We ran LDA on a 3-layer stack of MoSi2N4 in AbBcBbA CaAbAaC AbBcBbA stacking (stacking notation starts at the bottom, capitals mark anions) (remark: not checked against measurements; the LDA lacks long-range dispersion) and found that its interlayer binding energy (per interface) is 9.09 meV/Å². We ran rev-vdW-DF2 on monolayer SnS2 on monolayer GaS in parallel alignment, on sliding from AbbA BcA to AbbA CaB registry (site order bottom to top, uppercase = anion, coherently strained layers) (remark: not checked against measurements; sensitive to the choice of valence shells) and found that its interlayer binding energy (in AbbA BcA stacking) is 16.24 meV/Å², its sliding barrier (out of AbbA BcA stacking) is 15.69 meV per unit cell, its sliding barrier per area (out of AbbA BcA stacking) is 1.371 meV/Å², its sliding barrier (out of AbbA CaB stacking) is 12.69 meV per unit cell and its peak interlayer shear stress (out of AbbA BcA stacking) is 309 MPa. When an antiparallel bilayer of ZrS2 on H-MoTe2 sliding from AbA BaC to AbA CbA stacking (site order bottom to top, uppercase = anion, coherently strained layers) is calculated with LDA (remark: not checked against measurements; rough, as the gap is nearly or fully closed; the LDA lacks long-range dispersion), the interlayer binding energy (in AbA CbA stacking) is 16.66 meV/Å². We ran r2SCAN+rVV10 on a 5-layer stack of WS2 in AbA BcB AbA BcB CaC stacking (stacking notation starts at the bottom, capitals mark anions) (remark: not checked against measurements) and found that its interlayer binding energy (per interface) is 22.31 meV/Å². We ran optB86b-vdW on an antiparallel bilayer of CdI2-type CaCl2 on InSe sliding from AbbA BaC to AbbA CbA stacking (site order bottom to top, uppercase = anion, coherently strained layers) (remark: not checked against measurements; sensitive to the choice of valence shells) and found that its interlayer binding energy (in AbbA BaC stacking) is 15.30 meV/Å², its sliding barrier (out of AbbA BaC stacking) is 18.47 meV per unit cell, its sliding barrier per area (out of AbbA BaC stacking) is 1.309 meV/Å², its sliding barrier (out of AbbA CbA stacking) is 14.70 meV per unit cell and its peak interlayer shear stress (out of AbbA BaC stacking) is 273 MPa. We ran LDA on a bilayer of GaSe-type Ga2SSe (Se-Ga-Ga-S from the bottom) on H-MoTe2 sliding from AbA BccB to AbA CaaC stacking (site order bottom to top, uppercase = anion, coherently strained layers) (remark: not checked against measurements; the LDA lacks long-range dispersion) and found that its interlayer binding energy (in AbA BccB stacking) is 11.37 meV/Å². When a bilayer of α-In2Se3-type Ga2Se3 (fourfold side down) on α-In2Se3-type Ga2Se3 (fourfold side up) sliding from AcBbA BcCaB to AcBbA CaAbC stacking (sites lettered from the bottom, anions in capitals) is calculated with rev-vdW-DF2 (remark: not checked against measurements; sensitive to the choice of valence shells), the interlayer binding energy is 15.85 meV/Å² and the peak interlayer shear stress is 280 MPa. We ran r2SCAN+rVV10 on 5L MoSe2 (AbA/BcB/AbA/BcB/AbA) (stacking notation starts at the bottom, capitals mark anions) (remark: not checked against measurements) and found that its interlayer binding energy (per interface) is 21.73 meV/Å². When R-stacked bilayer H-MoTe2 along the AbA BcB → AbA CaC sliding path (ε_biaxial = +4%, registry given bottom first, anions in caps) is calculated with rev-vdW-DF2 (remark: not checked against measurements; sensitive to the choice of valence shells), the interlayer binding energy is 22.48 meV/Å², the sliding barrier is 27.78 meV per unit cell, the sliding barrier per area is 2.390 meV/Å² and the peak interlayer shear stress is 574 MPa. We ran LDA on a 4-layer MoS2 nanosheet in an AbA-BcB-CaC-BcB arrangement (stacking notation starts at the bottom, capitals mark anions) (remark: not checked against measurements; the LDA lacks long-range dispersion) and found that its interlayer binding energy (per interface) is 12.64 meV/Å². When a bilayer of H-MoSTe (Te-Mo-S from the bottom) on WSe2 sliding from AbA BcB to AbA CaC stacking (site order bottom to top, uppercase = anion, coherently strained layers) is calculated with rev-vdW-DF2 (remark: not checked against measurements; sensitive to the choice of valence shells), the interlayer binding energy (in AbA CaC stacking) is 22.87 meV/Å², the sliding barrier (out of AbA CaC stacking) is 19.04 meV per unit cell, the sliding barrier per area (out of AbA CaC stacking) is 1.995 meV/Å², the sliding barrier (out of AbA BcB stacking) is 12.42 meV per unit cell and the peak interlayer shear stress (out of AbA CaC stacking) is 502 MPa. When a single SnSe2 sheet on a polar monolayer Ga2Se3 substrate of the α-In2Se3 structure type (1×1 top layer, 1×1 polar bottom layer strained to fit, its intrinsic dipole pointing to SnSe2 above its fourfold side) is calculated with rev-vdW-DF2 (remark: not checked against measurements; rough, as the gap is nearly or fully closed), the interlayer binding energy is 17.40 meV/Å² and the interlayer spacing between the facing atomic planes is 3.050 Å. When a bilayer of α-In2Se3 (fourfold side down) sliding from AbBcA BcCaB to AbBcA CaAbC stacking (stacking notation starts at the bottom, capitals mark anions) is calculated with rev-vdW-DF2 (remark: not checked against measurements; rough, as the gap is nearly or fully closed; a layer's own planes slip at some shifts, so it may keep its form only by symmetry; sensitive to the choice of valence shells), the interlayer binding energy (in AbBcA BcCaB stacking) is 17.45 meV/Å² and the peak interlayer shear stress (out of AbBcA BcCaB stacking) is 415 MPa. When a 5-layer stack of BN in Ab Ca Bc Ca Ac stacking (sites lettered from the bottom, anions in capitals) is calculated with r2SCAN+rVV10 (remark: not checked against measurements), the interlayer binding energy (per interface) is 21.48 meV/Å², the electrostatic potential step (vacuum above minus below) is -119.7 mV and the out-of-plane 2D polarization (positive upward) is -1.060 pC/m. When a heterostructure of GaSe-type monolayer GaTe on polar monolayer α-In2Se3 (1×1 on 1×1 cells, the polar layer strained to fit, the polar layer's dipole towards GaSe-type GaTe, which lies on its fourfold side) is calculated with rev-vdW-DF2 (remark: not checked against measurements), the interlayer binding energy is 16.52 meV/Å², the interlayer spacing between the facing atomic planes is 3.120 Å and the electrostatic potential step (vacuum above minus below) is 1.287 V. We ran LDA on a stack of α-In2Se3-type In2S3 (fourfold side up), α-In2Se3-type In2S3 (fourfold side down) and α-In2Se3-type In2S3 (fourfold side down) (bottom to top) in AcBbA BcCaB CaAbC stacking (stacking notation starts at the bottom, capitals mark anions) (remark: not checked against measurements; rough, as the gap is nearly or fully closed; the LDA lacks long-range dispersion) and found that its interlayer binding energy (per interface) is 9.82 meV/Å². We ran LDA on a 3-layer stack of WSi2N4 in AbBcBbA BaAcAaB AbBcBbA stacking (stacking notation starts at the bottom, capitals mark anions) (remark: not checked against measurements; the LDA lacks long-range dispersion) and found that its interlayer binding energy (per interface) is 12.71 meV/Å². We ran rev-vdW-DF2 on a parallel bilayer of SnS2 on H-MoTe2 sliding from AbA BcA to AbA CaB stacking (sites lettered from the bottom, anions in capitals, strained to a common lattice) (remark: not checked against measurements; rough, as the gap is nearly or fully closed; sensitive to the choice of valence shells) and found that its interlayer binding energy (in AbA BcA stacking) is 21.36 meV/Å², its sliding barrier (out of AbA BcA stacking) is 38.42 meV per unit cell, its sliding barrier per area (out of AbA BcA stacking) is 3.438 meV/Å², its sliding barrier (out of AbA CaB stacking) is 5.21 meV per unit cell and its peak interlayer shear stress (out of AbA BcA stacking) is 648 MPa. When a heterobilayer with PtSe2 on top of polar CuInP2Se6 ((√3×√3)R30° on (1×1), polar layer strained to fit, with PtSe2 on its Cu-bearing face and its dipole pointing toward that face) is calculated with rev-vdW-DF2 (remark: not checked against measurements), the interlayer binding energy is 20.17 meV/Å², the interlayer spacing between the facing atomic planes is 3.010 Å and the electrostatic potential step (vacuum above minus below) is 0.051 V. We ran optB86b-vdW on a bilayer of GaSe-type In2SSe (Se-In-In-S from the bottom) on InSe sliding from AbbA BccB to AbbA CaaC stacking (site order bottom to top, uppercase = anion, coherently strained layers) (remark: not checked against measurements; sensitive to the choice of valence shells) and found that its interlayer binding energy (in AbbA CaaC stacking) is 18.94 meV/Å², its sliding barrier (out of AbbA CaaC stacking) is 19.03 meV per unit cell, its sliding barrier per area (out of AbbA CaaC stacking) is 1.386 meV/Å², its sliding barrier (out of AbbA BccB stacking) is 18.63 meV per unit cell and its peak interlayer shear stress (out of AbbA CaaC stacking) is 302 MPa. We ran LDA on a 4-layer stack of GaS in AbbA BccB CaaC AbbA stacking (sites lettered from the bottom, anions in capitals) (remark: not checked against measurements; the LDA lacks long-range dispersion) and found that its interlayer binding energy (per interface) is 8.46 meV/Å². We ran r2SCAN+rVV10 on a heterobilayer with MoS2 on top of polar CuInP2S6 (2×2/1×1 stacking, polar layer strained to match, polarization pointing toward MoS2 on its Cu side) (remark: not checked against measurements) and found that its interlayer binding energy is 17.15 meV/Å², its interlayer spacing between the facing atomic planes is 3.290 Å, its electrostatic potential step (vacuum above minus below) is 0.453 V and its electron transfer from the polar layer to MoS2 is 2.15 ×10¹² cm⁻². We ran r2SCAN+rVV10 on monolayer H-WTe2 on a polar monolayer of α-In2Se3 (2×2 on √3×√3 cells, rotated by 30°, the polar layer strained to fit, the polar layer's dipole away from H-WTe2, which lies on its sixfold side) (remark: not checked against measurements; rough, as the gap is nearly or fully closed) and found that its interlayer binding energy is 15.93 meV/Å², its interlayer spacing between the facing atomic planes is 3.610 Å, its electrostatic potential step (vacuum above minus below) is -0.811 V and its electron transfer from the polar layer to H-WTe2 is -12.40 ×10¹² cm⁻². When monolayer GaS on a polar monolayer of α-In2Se3-type Ga2S3 (1×1 on 1×1 cells, the polar layer strained to fit, the polar layer's dipole away from GaS, which lies on its sixfold side) is calculated with rev-vdW-DF2 (remark: not checked against measurements), the interlayer binding energy is 16.68 meV/Å², the interlayer spacing between the facing atomic planes is 3.070 Å and the electrostatic potential step (vacuum above minus below) is -1.367 V.